GeSi5 (P-3m1) / B3LYP (remark: doubtful) / calculated largest gap near EF 1.939 eV / calculated E_gap (HOMO-LUMO) 1.939 eV
D022 NbAl3 / PBEsol / E_f -0.43 eV per atom
Pb3SSeTe (P3m1), (11-20)-oriented surface, 8.7 Å film / HSE06@PBE / calculated minimum direct band gap 1.657 eV
Ba3Sr3P4O16 (C2/m) / SevenNet-0+D3(BJ) (machine-learned potential) / E_f -3.03 eV per atom
Al4P2AsSb (R3m) / PET-MAD-S 1.6 (machine-learned potential) / bulk modulus B 68 GPa
Hf2ZrTiO8 (I-4), La-for-Zr substitution, 1 in 4 / PBE (remark: doubtful: the moment doesn't fit the electron count, so bands are partly filled on this k-mesh) / total magnetic moment per cell 0.599 Bohr magnetons / max. atomic spin moment ms 0.034 Bohr magnetons
SnSiO4 (P2) / PBE / conduction-band effective mass 0.53 mₑ
Ca2ZnGe3H2 (Pm), Rb-for-Ca substitution (site 1 of 2), 1 in 8 / PBEsol (remark: doubtful: it includes the strain energy of another functional's geometry) / energy of substitution 2.03 eV